- amorphous In-Ga-Zn oxide (In:Ga:Zn = 3:1:1), Zn atom (with a share of the trapped electrons; neighbours O at 1.98, 2.02 and 2.06 Å; nearest metal In at 2.55 Å; 1.66 Å from the defect) at an O vacancy holding one H (charge -1; as H on metal; the missing O was bonded to 2 In and 2 Zn; nearest metals Zn at 1.7 Å, In at 1.9 Å, Zn at 2.2 Å, In at 2.4 Å and Zn at 3.3 Å): r²SCAN (remark: a learned potential made the glass; it may ionize in a larger cell; metals trap two of the electrons, and in HSE06 such forms are almost never as stable as charge +1) change in s-orbital occupation in the atomic sphere relative to the same atom in the defect-free structure 0.05
- amorphous ternary oxide containing gallium and zinc in a mole ratio of 5 to 1, Ga atom (with a share of the trapped electrons; neighbours O at 1.87, 1.89 and 1.94 Å; nearest metal Ga at 2.40 Å; 1.61 Å from the defect) at an O vacancy (charge 0; the missing O was bonded to 2 Ga and 1 Zn; nearest metals Ga at 1.6 Å, Ga at 1.7 Å, Zn at 2.6 Å, Ga at 3.0 Å and Ga at 3.3 Å): r²SCAN (remark: a learned potential made the glass) change in s-orbital occupation in the atomic sphere relative to the same atom in the defect-free structure 0.10
- amorphous ternary oxide containing gallium and zinc in a mole ratio of 1 to 1, Zn atom (with a share of the trapped electrons; neighbours O at 1.93, 2.00 and 2.12 Å; nearest metal Ga at 2.56 Å; 1.77 Å from the defect) at an O vacancy (charge 0; the missing O was bonded to 1 Ga and 2 Zn; nearest metals Ga at 1.5 Å, Zn at 1.8 Å, Zn at 2.1 Å, Ga at 2.8 Å and Ga at 3.3 Å): r²SCAN (remark: a learned potential made the glass) change in s-orbital occupation in the atomic sphere relative to the same atom in the defect-free structure 0.06
- non-crystalline In–Ga–Zn oxide with [In]:[Ga]:[Zn] = 2:1:3, Ga atom (with a share of the trapped electrons; neighbours O at 1.91, 1.92 and 1.99 Å; nearest metal Zn at 2.59 Å; 1.39 Å from the defect) at an O vacancy (charge 0; the missing O was bonded to 1 Ga and 2 Zn; nearest metals Ga at 1.4 Å, Zn at 1.5 Å, Zn at 2.1 Å, Zn at 3.1 Å and In at 3.5 Å): r²SCAN (remark: a learned potential made the glass) change in s-orbital occupation in the atomic sphere relative to the same atom in the defect-free structure 0.10
- amorphous In-Ga oxide (In:Ga = 1:5), Ga atom (with a share of the trapped electrons; neighbours O at 1.92, 1.93, 1.97 and 2.11 Å; nearest metal Ga at 2.50 Å; 1.78 Å from the defect) at an O vacancy holding one H (charge -1; as H on metal; the missing O was bonded to 3 Ga; nearest metals Ga at 1.8 Å, Ga at 1.8 Å, Ga at 2.0 Å, Ga at 3.3 Å and Ga at 3.6 Å): r²SCAN (remark: a learned potential made the glass; metals trap two of the electrons, and in HSE06 such forms are almost never as stable as charge +1) change in s-orbital occupation in the atomic sphere relative to the same atom in the defect-free structure 0.07
- amorphous ternary oxide containing indium and zinc in a mole ratio of 2 to 1, In atom (with a share of the trapped electrons; neighbours O at 2.14, 2.16, 2.21 and 2.26 Å; nearest metal In at 3.22 Å; 2.03 Å from the defect) at an O vacancy with one H 4.4 Å away (charge -1; as H on metal; the missing O was bonded to 2 In and 2 Zn; the metals nearest to the vacant site are In at 1.8 Å, In at 2.0 Å, Zn at 2.2 Å, Zn at 3.2 Å and In at 3.5 Å): r²SCAN (remark: a learned potential made the glass; the structure isn't a minimum in HSE06; it may ionize in a larger cell; metals trap two of the electrons, and in HSE06 such forms are almost never as stable as charge +1) change in s-orbital occupation in the atomic sphere relative to the same atom in the defect-free structure 0.09
- amorphous In-Ga-Zn oxide (In:Ga:Zn = 5:1:3), In atom (with a share of the trapped electrons; neighbours O at 2.16, 2.18, 2.23 and 2.28 Å; nearest metal Ga at 2.86 Å; 2.08 Å from the defect) at an O vacancy holding one H (charge -1; as H on metal; the missing O was bonded to 2 In, 1 Ga and 1 Zn; nearest metals Ga at 1.8 Å, In at 2.1 Å, In at 2.2 Å, Zn at 2.2 Å and In at 3.5 Å): r²SCAN (remark: a learned potential made the glass; it may ionize in a larger cell; metals trap two of the electrons, and in HSE06 such forms are almost never as stable as charge +1) change in s-orbital occupation in the atomic sphere relative to the same atom in the defect-free structure 0.13
- amorphous ternary oxide containing indium and zinc in a mole ratio of 1 to 3, Zn atom (with a share of the trapped electrons; neighbours O at 1.94, 2.08 and 2.11 Å; nearest metal Zn at 2.45 Å; 2.38 Å from the defect) at interstitial H (charge -1; as a hydroxyl; nearest metals Zn at 2.4 Å, Zn at 2.4 Å, Zn at 2.7 Å, Zn at 2.8 Å and Zn at 2.9 Å): r²SCAN (remark: a learned potential made the glass; it may ionize in a larger cell; metals trap two of the electrons, and in HSE06 such forms are almost never as stable as charge +1; includes a lasting rearrangement of the glass) change in s-orbital occupation in the atomic sphere relative to the same atom in the defect-free structure 0.06
- non-crystalline In–Ga–Zn oxide with [In]:[Ga]:[Zn] = 2:3:1, Ga atom (with a share of the trapped electrons; neighbours O at 1.90, 1.94 and 1.96 Å; nearest metal In at 2.65 Å; 4.07 Å from the defect) at interstitial H (charge -1; as a hydroxyl; nearest metals Ga at 2.3 Å, Ga at 2.4 Å, In at 2.7 Å, In at 2.8 Å and In at 3.0 Å): r²SCAN (remark: a learned potential made the glass; metals trap two of the electrons, and in HSE06 such forms are almost never as stable as charge +1; includes a lasting rearrangement of the glass) change in s-orbital occupation in the atomic sphere relative to the same atom in the defect-free structure 0.10
- amorphous ternary oxide containing gallium and zinc in a mole ratio of 1 to 2, Ga atom (with a share of the trapped electrons; neighbours O at 1.87, 1.89 and 1.99 Å; nearest metal Zn at 2.40 Å; 1.77 Å from the defect) at an O vacancy with one H 3.8 Å away (charge -1; as H on metal; the missing O was bonded to 2 Ga and 1 Zn; the metals nearest to the vacant site are Zn at 1.7 Å, Ga at 1.8 Å, Zn at 2.1 Å, Zn at 2.4 Å and Zn at 2.8 Å): r²SCAN (remark: a learned potential made the glass; metals trap two of the electrons, and in HSE06 such forms are almost never as stable as charge +1) change in s-orbital occupation in the atomic sphere relative to the same atom in the defect-free structure 0.14
- amorphous ternary oxide containing gallium and zinc in a mole ratio of 1 to 5, Zn atom (with a share of the trapped electrons; neighbours O at 2.01, 2.08 and 2.25 Å; nearest metal Zn at 2.52 Å; 2.78 Å from the defect) at interstitial H (charge -1; as a hydroxyl; nearest metals Zn at 2.5 Å, Zn at 2.5 Å, Zn at 2.8 Å, Zn at 2.9 Å and Ga at 3.0 Å): r²SCAN (remark: a learned potential made the glass; metals trap two of the electrons, and in HSE06 such forms are almost never as stable as charge +1; includes a lasting rearrangement of the glass) change in s-orbital occupation in the atomic sphere relative to the same atom in the defect-free structure 0.07
- amorphous In-Ga-Zn oxide (In:Ga:Zn = 4:1:1), In atom (with a share of the trapped electrons; neighbours O at 2.05, 2.12 and 2.18 Å; nearest metal In at 2.81 Å; 3.8 Å from the defect) at interstitial H (charge -1; as a hydroxyl; nearest metals In at 2.6 Å, In at 2.6 Å, In at 2.7 Å, Ga at 3.1 Å and In at 3.1 Å): r²SCAN (remark: a learned potential made the glass; metals trap two of the electrons, and in HSE06 such forms are almost never as stable as charge +1; includes a lasting rearrangement of the glass) change in s-orbital occupation in the atomic sphere relative to the same atom in the defect-free structure 0.10